Calculated properties

| Compound | Case | Functional | Remark | Result |
|---|---|---|---|---|
| vacuum-separated ZrO2 (001) slab containing 6 cation planes and constructed from the non-centrosymmetric orthorhombic structure (space group Pca2_1) | polar c axis, 2 NH3 adsorbed on each surface per 27 Å² cell, surfaces labeled by the as-cut polarization | one-shot HSE06 on r²SCAN+rVV10 orbitals and geometries | not checked against measurements; the film left that phase as it relaxed, and what it became depends on the search | surface excess energy per unit area relative to the parent crystal and gaseous NH3 at 0 K, averaged over both sides 0.518 J m⁻²; energy above the monoclinic bulk (space group P21/c), with NH3 referenced to the free molecule at 0 K 206.1 meV per cation |
| cubic-derived (Fm-3m) HfO2 (111) film with 5 layers of metal ions and vacuum on both sides | 2 O replaced by 2 F apiece on each surface per 44 Å² cell | PBEsol on r²SCAN+rVV10 geometries | not checked against measurements; the film left that phase as it relaxed, and what it became depends on the search | surface excess energy per unit area, averaged over the top and bottom surfaces and referenced to the crystal and free HF and H2O at 0 K -0.550 J m⁻²; relative energy ΔE with the bulk m-phase (P21/c) and isolated HF and H2O at 0 K as reference states 52.5 meV per cation; absolute difference in E_vac between the top and bottom surfaces 0.00 eV |